Calculated properties

| Crystal | Space group | Theory | Result |
|---|---|---|---|
| HgCaGe | No. 186 | DFT (r2SCAN) | density ρ 7.430 g/cm^3; mean nearest-neighbor separation 2.844 Å; length of lattice vector a 4.598 Å; lattice parameter c 7.650 Å; shortest distance between mercury and a neighbouring atom 2.737 Å |
| NiW₇ | No. 229 | hybrid DFT (HSE06) | V/N 15.3 Å³/atom |